Task: estimate the PBE result for orthorhombic InSb(010) (space group Pmmn, orthorhombic) (15.0 Å slab).
Answer: surface formation energy 0.3 J m⁻²

Q: What does EAM (force field) give for orthorhombic Co<sub>4</sub>Pd(010) (space group Immm, orthorhombic) (5.3 Å slab)?
A: The surface formation energy is 2.0 J m⁻².

Task: estimate the PET-OMat-S (machine-learned potential) result for tetragonal MoW<sub>2</sub>(001) (space group I4/mmm, tetragonal) (9.5 Å slab).
Answer: surface formation energy 3.9 J m⁻²

Q: What does r2SCAN give for Ruddlesden-Popper MnO<sub>4</sub>Sr<sub>2</sub>(001) (6.3 Å slab) (remark: not the ground state; doubtful: it includes the strain energy of another functional's geometry)?
A: The surface formation energy is 0.7 J m⁻².

Task: estimate the PBEsol result for tetragonal Bi<sub>3</sub>Rb<sub>5</sub>Sr<sub>2</sub>(100) (space group I4/mmm, tetragonal) (5.9 Å slab).
Answer: surface formation energy 0.2 J m⁻²

Q: What does PET-MAD-S 1.6 (machine-learned potential) give for the (111) surface of Mg3Bi (space group Pm-3m) (10.5 Å film)?
A: The surface formation energy is 0.5 J m⁻².

Task: estimate the PBEsol result for tetragonal RhZr<sub>2</sub>(101) (space group I4/mcm, tetragonal) (10.5 Å slab).
Answer: surface formation energy 1.9 J m⁻²

Task: estimate the r2SCAN result for the (100) surface of NiFe (space group C2) (8.1 Å film) (remark: doubtful: it includes the strain energy of another functional's geometry).
Answer: surface formation energy 2.2 J m⁻²

Task: estimate the SevenNet-l3i5 (machine-learned potential) result for monoclinic CoSe<sub>4</sub>V<sub>2</sub>(010) (space group C2/m, monoclinic) (6.7 Å slab).
Answer: surface formation energy 0.6 J m⁻²

Task: estimate the PBEsol result for rhombohedral MgO<sub>2</sub>Pd(10-10) (space group R-3m, rhombohedral) (4.4 Å slab).
Answer: surface formation energy 0.9 J m⁻²

Task: estimate the PET-OMAD-S (machine-learned potential) result for trigonal Pb<sub>2</sub>SeSnTe<sub>2</sub>(10-10) (space group P-3m1, trigonal) (7.7 Å slab).
Answer: surface formation energy 0.4 J m⁻²

Q: What does rigid-ion Morse (force field) give for the (11-20) surface of SrCa3O4 (space group R-3m) (5.2 Å film)?
A: The surface formation energy is 1.3 J m⁻².